amorphous Si3N4, surface groups: 4.3 NH2/nm² + 4.3 NH/nm², WCl5 adsorbed on a full inhibitor layer of acetic acid (bound by AcOH + NH2* → C2H3O2* + NH3; 4.3 per nm²), less one molecule per cell,, 1.16 nm² supercell / r²SCAN+rVV10 (remark: not checked against measurements; one patch of a glass that a learned potential made; the slab has a lower form) / molecular ΔE_ads (negative for binding) -1.32 eV
Si0.25Ge0.75(001)-(2×1) with H background coverage around the reaction site, reaction Cl* + H* → HCl(g) (recombinative desorption) at the two atoms of one dimer (Si-Cl and Si-H), 2.51 nm² surface cell / r²SCAN+rVV10 (remark: this method missed its lab check on barriers; one random arrangement of the alloy) / activation barrier 2.75 eV / Ea,rev (from adsorbed products) 0.01 eV / overall reaction barrier, maximum energy rise from any state to a subsequent state, including product desorption 3.01 eV
the reaction AlClF2* → AlF2* + Cl* on Al/Rh-terminated RhAl(110) / RPBE//rev-vdW-DF2 (remark: this method puts whole depositions too far uphill) / reaction energy relative to isolated adsorbed species, without coadsorbate interactions -0.04 eV
SiH4 adsorbed on GaN(0001), with H on three in four of the top Ga atoms, non-dissociative adsorption, θ = 0.95 nm⁻² / ωB97M-V//r²SCAN+rVV10 (remark: not checked against measurements; the slab has an unscreened polarization field) / adsorption energy, defined as E(adsorbate/surface) − E(surface) − E(free adsorbate) -0.64 eV
the aqueous cleavage of the Si-C bond of Si(OH)F2-CH3 (a cluster model of a low-k organosilicate) by acid hydrolysis with H3O⁺, 3 further explicit waters, etchant at 1 mol/L, associative path / ωB97M-V/SMD//B3LYP-D4 (remark: this method missed its lab check; probably too high, as the hydronium must stay beside the bond) / reactant-complex free energy at 25 °C, referenced to the free reactants 32.4 kJ mol⁻¹ / ΔGIM relative to the sum of the isolated reactants (adduct intermediate, T = 25 °C) 67.5 kJ mol⁻¹ / G(TS2) − ΣG(isolated reactants) for Si–C breaking with 3 H transfers at 25 °C 191.4 kJ mol⁻¹ / free energy of the product complex with respect to the isolated reactants at 25 °C -38.4 kJ mol⁻¹
gaseous MoSF, name: fluorosulfidomolybdenum / ωB97X-D3(BJ) / Mo Hirshfeld charge 0.57 e / S Hirshfeld charge -0.27 e / F Hirshfeld charge -0.30 e / Mo Hirshfeld spin population 3.06 / S Hirshfeld spin population -0.12 / F Hirshfeld spin population 0.06
Al0.75Sc0.25N (wurtzite), B content 8.33% of cation sites, cell and ions relaxed to zero stress, single Al32Sc12B4N48 SQS cell / GGA-PBEsol / longitudinal acoustic velocity along c (open circuit) 9.01 km s⁻¹
hafnium(IV) silicate (#141), H_i, lowest-energy configuration for each charge state / HSE (remark: not checked against measurements) / ΔEf (q = -1, EF = E_VBM) at a hydrostatic volume change ΔV/V0 = -1.5% 59 meV / ΔEf (q = -1, EF = E_VBM) at a hydrostatic volume change ΔV/V0 = +1.5% -63 meV / change in defect formation energy at -2% biaxial strain in the (001) plane for charge state -1, with the Fermi level at the VBM -44 meV / change in defect formation energy at +2% biaxial strain in the (001) plane for charge state -1, with the Fermi level at the VBM 27 meV / change in defect formation energy at -1% strain under uniaxial stress along [100] for charge state -1, most favorable orientation, Fermi level at the VBM -34 meV / change in defect formation energy at +1% strain under uniaxial stress along [100] for charge state -1, most favorable orientation, Fermi level at the VBM -14 meV
OSG (SiCOH) with one methyl group per three Si atoms (modeled as Si30C10O55H30), one NO molecule / PBE0-D3(BJ) on r²SCAN+rVV10 geometries (remark: not checked against measurements; the glass is a bond-switching model; the search can miss sites where the gas takes an electron or reacts; in some cells the gas only turns or shifts at the saddle, or the top is approximate, as no saddle converged, or the barrier is only a lower bound for its path, or a lower site may be missing) / median percolation barrier for diffusion through 5 glass cells, each measured from its deepest site 0.64 eV
OH-terminated amorphous SiO2 (4.1 OH nm⁻²), band of the O-H stretch of hydrogen-bonded OH bonded to Si (the lower in wavenumber of 2 such; one mode per cell) at the reacting site before the step O-H* + SiMe2(NMe2)2 → O-SiMe(NMe2)2* + CH4, cell area 1.5 nm² / r²SCAN+rVV10 (remark: such values missed their lab check in r2SCAN+rVV10; one small patch, and a learned potential made the glass; rough for a hydrogen-bonded group) / fundamental frequency in the Morse oscillator model 3197 cm⁻¹
monoclinic HfO2 (P21/c), W on Hf's site, net spin 2 μB at charge 0 and 3 μB at charge -1 / DD-r²SCAN (remark: the host also self-traps holes; such values missed their lab check) / photon energy of vertical emission on hole capture at charge -1, if radiative 3.86 eV
NiSi (Pnma), free-standing 0.57 nm diameter [001] nanowire, 12 atoms per repeat, as Ni6Si6 / r²SCAN (remark: not checked against measurements; partly reconstructed from the ideal cut; magnetic here, unlike the bulk, perhaps spuriously) / formation energy per atom relative to the parent bulk crystal at 0 K 1.138 eV/atom / (E − E_bulk)/A at 0 K (A the nominal surface area) 2.19 J/m2
Nb2InC MAX phase (P63/mmc), r2SCAN structure / r²SCAN / a-axis ρ₀λ figure of merit in the constant-mean-free-path approximation 12.7 ×10⁻¹⁶ Ω m² / ρ₀λ product along c (constant mean free path approximation) 21.5 ×10⁻¹⁶ Ω m² / ρλ (constant λ, from direction-averaged σ) 14.7 ×10⁻¹⁶ Ω m²
rutile TiO2 (P42/mnm), interstitial Cr / DD-RSH-CAM (remark: a lower state may be missing; less sure for a partly filled d or f shell; an unsure finite-size correction; this method missed its lab check) / (6+/4+) level relative to the valence band maximum 0.34 eV / (6+/4+) level's depth below the conduction band minimum 3.73 eV
am-Ga2O3, Ga atom (neighbours O at 1.80, 1.82, 1.83 and 1.85 Å; nearest metal Ga at 3.01 Å; 4.52 Å from the defect) at interstitial H (charge 0; as unbonded H; nearest metals Ga at 2.4 Å, Ga at 2.7 Å, Ga at 2.8 Å, Ga at 2.9 Å and Ga at 3.0 Å) / r²SCAN (remark: a learned potential made the glass; this method's Ga and In couplings were 30 to 70% too small in two measured radicals; the isotropic part lacks core polarization; this form is never the stable one in HSE06) / isotropic component of the ⁶⁹Ga hyperfine coupling tensor 14.1 MHz / smallest-magnitude ⁶⁹Ga A-tensor principal value 12.5 MHz / intermediate-magnitude ⁶⁹Ga A-tensor principal component 12.7 MHz / gallium-69 principal hyperfine parameter A of largest magnitude 17.0 MHz
diamond cubic elemental silicon, (C_i–As_Si) defect complex, lowest-energy configuration for each charge state / DD-r²SCAN / relaxation volume of the defect with charge +1, electron chemical potential at the VBM 10.0 Å³ / relaxation volume at charge +1, Fermi level at the bottom of the conduction band 7.3 Å³ / lower bound over defect orientations of the formation energy change per unit tensile biaxial strain in the (001) plane, charge +1, Fermi level at VBM -187 meV/% / largest (most positive) strain derivative of the formation energy among defect orientations, (001) biaxial tension, charge state +1, Fermi level at the valence band maximum 105 meV/% / strain sensitivity of the defect formation energy under [110] uniaxial tensile stress, signed minimum over orientations (q = +1, Fermi level at VBM) -97 meV/% / maximum strain derivative of the defect formation energy over orientations, uniaxial tension along [110], charge state +1, Fermi level at the VBM 100 meV/%
F_O substitutional defect in the Ti3AlC(001)/m-HfO2(001)/Ti3AlC(001) heterostructure, 2.7 angstrom from the electrode's outer atomic plane at interface no. 1, bonding partners 2 Hf and 1 Ti, 7.5×10¹³ per square centimetre / LAK (remark: one site in one model; the defect moves or rebonds away from this site; only its sign was checked against measurements) / ΔΦB,n (> 0 when the effective work function increases) 0.08 eV
CH2CHCHCH2 on Al-terminated θ-CuAl2(001) / optB88-vdW//rev-vdW-DF2 (remark: the same calculation in rev-vdW-DF2 missed its lab check) / energy of adsorption (negative = exothermic) -1.90 eV / ΔE_form (ref. CH4(g) and H2(g)) 2.80 eV
polar o-phase (Pca21) HfO2 (001) film with 6 layers of metal ions and vacuum on both sides, bulk polarization along c, 1×2 supercell (52 Å²) containing 1 Be in place of Hf in the central layers and 1 O vacancy, with 2 OH⁻ bound to the positive termination and as many H⁺ to the negative / r²SCAN+rVV10 (remark: not checked against measurements; the doped film is only metastable; sensitive to the arrangement of H; the k-mesh can miss a band edge) / ionization potential of the positively poled surface 6.86 eV / ionization potential of the negatively polarized surface 5.28 eV / electron affinity (positive polarization face) 3.26 eV / Eea (negatively polarised face) 1.69 eV / calculated Eg (counting any surface states) 3.60 eV
oxygen segregated at the Mo(110)∥N-terminated wz-AlN(000-1) coincidence interface, Γ = 1/0.84 atoms/nm², 6:5 interface supercell, twisted by 19.5°, AlN lattice strained 1.4% and -0.6% / RPBE (remark: not checked against measurements; an idealized interface, with no sites tried inside the AlN; a lower, rearranged form isn't counted) / segregation energy from interstitial solution in bulk molybdenum to the energetically most favourable site (negative if bound) -2.04 eV
amorphous Al2O3 surface at a coverage of 7.2 OH per nm², surface Al atom (bonded to 5 O, and to N of the adsorbate; 1.9 Å below the adsorbate-free surface's top heavy atom) beside intact adsorbed HNEtMe, adsorbate coverage of 0.90 per nm² / PBEsol ΔSCF on r²SCAN+rVV10 geometries (remark: one small patch, and a learned potential made the glass; the surface is metastable, as it has a lower form) / Al 2p3/2 CLS relative to the substrate component 0.43 eV
reaction Al(Me-amd)(C2H5)* → Al(C2H5)* + Me-amd* on Al-terminated RuAl(100), Me-amd: N,N'-dimethylacetamidinate / r²SCAN+rVV10//rev-vdW-DF2 (remark: this method puts whole depositions too far uphill) / reaction energy relative to isolated adsorbed species, without coadsorbate interactions 0.31 eV
gaseous Ge(OH)(hfac), name: (hexafluoroacetylacetonato)(hydroxo)germanium / ωB97M-V without VV10//ωB97X-D3(BJ) / electric dipole moment 1.17 D
the gas-phase dissociation SiMe3I⁺ → SiMe3 + I⁺ / ωB97M-V//ωB97X-D3(BJ) (remark: not checked against measurements) / fragmentation energy at 0 K 5.10 eV